optB88-vdW//r²SCAN+rVV10 predicts that the reaction Hhfac → hfac* + H* (by O-H scission, opening one of the surface's Si-O bonds; Hhfac = hexafluoroacetylacetone (enol)) on methylated a-SiO2 (SiOCH model) with 2.8 Si-CH3 and 1.4 OH per nm² (1.45 nm² cell) (remark: r2SCAN+rVV10 missed its lab check on barriers; one patch of a glass that a learned potential made; the slab may have a lower form) has an activation barrier from the adsorbed state of 1.68 eV and an apparent barrier (transition state vs. separated reactants) of 0.65 eV. r2SCAN meta-GGA predicts that an O atom (neighbours Ga at 2.10 Å (which has 4 O), In at 2.13 Å (5 O), In at 2.13 Å (6 O), In at 2.19 Å (6 O); 3.84 Å from the defect) at interstitial H (charge -1; as H on metal; nearest metals Ga at 1.7 Å, Zn at 1.8 Å, Zn at 2.1 Å, Zn at 3.3 Å and Ga at 3.7 Å) in InGaZnO4 in a low-density amorphous state at 5.53 g/cm³ (remark: not checked against measurements; a learned potential made the glass; usually not the lowest form at this charge; includes a lasting rearrangement of the glass; without the cell's charged background, about 0.2 eV higher per unit of positive charge; with the core hole its sign may differ) has a ΔE_B(O 1s, initial state) with respect to the pristine-film O average of 0.03 eV and an O 1s binding energy shift in the initial-state approximation, relative to the same atom without the defect of -0.59 eV. DFT (PBEsol) predicts that a single Mo adatom on monolayer h-BN (unreacted with the surface) (remark: the same calculation in r2SCAN+rVV10 missed its lab check) has an E_bind vs. free atom (> 0 if bound) of 0.15 eV. r2SCAN meta-GGA predicts that randomly deposited and annealed hydrogen on BCC W(100) (surface density 8.1 atoms/nm²) (mean of 2 samples, 161 Å² surface cell) (remark: the bare face reconstructs in this cell) has a mean W-H bond length at the interface with the substrate, added-atom bonds only of 1.90 Å. HSE06 hybrid DFT predicts that Sn on Si's site in zinc-blende GeSi (space group F-43m) (ordered model, neutral) has a Sn self-force constant (same in all directions) of 12.6 eV/Å². r2SCAN meta-GGA gives the bcc W(110) / 4 atomic planes of bcc Ta(110) / hcp Ru(0001) junction (listed from the bottom up, matched at 5:5:6 surface cells, strained by up to 2.7%, each crystal's close-packed rows turned from the last one's by 0° then 19°) (remark: an idealized interface) an areal Bader charge density of the bottom W of -3.1 e/nm², a net charge per unit area of the Ta from Bader analysis of 8.1 e/nm² and a Bader charge per area on the upper Ru (positive = electron loss) of -4.9 e/nm². rev-vdW-DF2 predicts that the splitting of surface-bound Si2H6 into 2 surface-bound SiH3 fragments on molybdenum(110) with a pre-existing bromine coverage of 3.6 atoms per nm² (1.12 nm² cell) (remark: this method missed its lab check on clean surfaces' barriers; only an estimate, as no saddle converged; further bonds break past the saddle; the top lies below the separated reactants or products) has an energy of the activated complex relative to the reactant in the gas phase of -2.05 eV. PBE0-D3(BJ) predicts that the gas-phase reaction Co(CO)2(NO)(py) → Co(CO)(NO)(py) + CO (py: pyridine) has a R(Co-C_LG) in the reactant, LG = leaving group of 1.798 Å, a total WMBO to the leaving ligand of 0.75, a relaxed force constant of the breaking bond of 234 N/m, a sum of Bader atomic charges over the leaving ligand in the reactant of -0.21 e and an electronic bond dissociation energy without fragment relaxation of 168 kJ/mol.